Calculated properties

amorphous InGaZnO₄ with a low mass density of 5.53 g cm⁻³, O atom (bonded to 2 In and 1 Ga; 3.90 Å from the defect) at interstitial H (charge -1; as a hydroxyl; nearest metals Ga at 2.4 Å, In at 2.8 Å, In at 2.8 Å, Ga at 2.9 Å and Zn at 2.9 Å)
functional: r²SCAN
remark: such values missed their lab check; a learned potential made the glass; it may ionize in a larger cell; metals trap two of the electrons, and in HSE06 such forms are almost never as stable as charge +1; includes a lasting rearrangement of the glass
¹⁷O QCC (C_Q): 5.24 MHz
electric field gradient asymmetry parameter: 0.28